Calculated properties

[HSE06] Y4Si3S12 (space group R3c): computed minimum direct energy gap = 3.06 eV, computed fundamental gap including spin–orbit effects = 3.05 eV; vs experiment: band gap = 2.5 eV (trigonal)
[HSE06] UHfTe4 (space group P2/m): computed minimum direct energy gap = 0.87 eV
[HSE06] Rb2WF7 (space group C2/c): computed minimum direct energy gap = 2.16 eV
[HSE06] CsAlPo2 (space group C2/c): computed minimum direct energy gap = 2.39 eV, computed fundamental gap including spin–orbit effects = 1.86 eV, computed smallest direct gap including spin–orbit coupling (SOC) = 1.86 eV
[HSE06] Rb2YPuTe4 (space group P2/m): computed minimum direct energy gap = 1.96 eV
[r2SCAN] Ca2MgO3 (space group Immm): computed minimum direct energy gap = 5.04 eV
[HSE06] CsSn2(AsO4)3 (space group R-3c): computed minimum direct energy gap = 4.25 eV, computed fundamental gap including spin–orbit effects = 4.25 eV, computed smallest direct gap including spin–orbit coupling (SOC) = 4.25 eV
[r²SCAN+U] Fr3MnF6 (space group I4/mmm): computed minimum direct energy gap = 1.71 eV, computed fundamental gap including spin–orbit effects = 1.63 eV